{"compound": "Rh", "space_group": "Fm-3m", "system": "randomly placed Zn atoms on Rh sites, 2.9 per 100 lattice sites", "method": "DFT (PBEsol)", "minimum Zn–Zn nearest-neighbor distance [angstrom]": 2.67, "d_min(Zn–Rh) [angstrom]": 2.66, "minimum Rh–Rh nearest-neighbor distance [angstrom]": 2.64}